CrN2 (P-6m2, #187), hole carriers by r2SCAN + SOC (remark: The undoped crystal's own electrons and holes change the coefficient by 10 μV/K or more up to 10¹⁸ per cm³ at 600 K and up to 10¹⁹ at 900 K, and the second set's often at heavier doping and lower temperature too. Those values hang on the gap, and on giving electrons and holes the same relaxation time. r2SCAN usually makes a gap too narrow. HSE06 gives these bands a gap of 0.47 eV) => Seebeck coefficient at 300 K (doping 1e+18 per cm³) 463 μV/K, Seebeck coefficient at 300 K (doping 1e+19 per cm³) 273 μV/K, Seebeck coefficient at 300 K (doping 1e+20 per cm³) 122 μV/K, Seebeck coefficient at 300 K (doping 1e+21 per cm³) 37 μV/K
AcOBr (P4/nmm, #129) by r²SCAN => energy above hull 0.0 meV/atom, cohesive energy 5.87 eV/atom, density 7.61 g/cm³, formation energy with spin-orbit coupling -3.302 eV/atom; vs experimental value: density = 7.89 g/cm³ (PbFCl type, X-ray density from lattice constants, X-ray diffraction)